Computed values

compound, theory, remark, result
"cubic ZnS(110)/hexagonal GaN(10-10) stack, lattice match 2", r2SCAN+rVV10, -, ideal work of separation 1.60 J m-2; minimum interfacial distance 1.99 Å; interface dipole Δ 0.252 eV
Tm(10-10)/KF(100) stack, r2SCAN+rVV10, this method failed a lab check: work of separation, ideal work of separation 0.505 J m-2